1. AlN, (Ti_Al–Mg_Al) defect complex, in its lowest form at each charge: DFT (r2SCAN) (remark: not checked against measurements) lowest eigenvalue of the elastic dipole tensor in charge state -1, with the Fermi level at the VBM (positive for lattice expansion) 1.6 eV, elastic dipole tensor, middle principal component, q = -1, E_F at VBM, positive if the defect expands the lattice 18.4 eV, highest principal component of the elastic dipole tensor, P_max (charge state -1, Fermi level at the valence band maximum, positive for expansion of the host) 19.3 eV
2. RuAl (space group Pm-3m, No. 221), Cu_Ru-N_i pair, CsCl type structure, 108-site supercell: DFT (r2SCAN) (remark: not checked against measurements) E_b of the most stable configuration found (E_b > 0 for attraction) -0.070 eV
3. amorphous In-Ga-Zn-O (In:Ga:Zn = 3:1:1), O atom (bonded to 2 In, 1 Ga and 1 Zn; 3.74 Å from the defect) at interstitial H (charge -1; as H on metal; nearest metals Zn at 1.7 Å, In at 1.8 Å, Zn at 2.8 Å, Ga at 3.1 Å and In at 3.2 Å): DFT (r2SCAN) (remark: not checked against measurements; a learned potential made the glass; usually not the lowest form at this charge; without the cell's charged background, about 0.2 eV higher per unit of positive charge; with the core hole its sign may differ) O 1s binding energy shift without final-state effects, relative to the O average in the defect-free film 0.06 eV, O 1s binding energy shift without final-state effects, relative to the same atom in the absence of the defect -0.04 eV
4. a bilayer of H-WSeTe (Se-W-Te from the bottom) in AbA AbA stacking, sites lettered from the bottom, anions in capitals: r2SCAN+rVV10 (remark: not checked against measurements) energy relative to AbA BcB stacking 78.40 meV per unit cell, interlayer separation measured between the facing planes of atoms 4.044 Å, potential step ΔV (upper minus lower vacuum) 1407.8 mV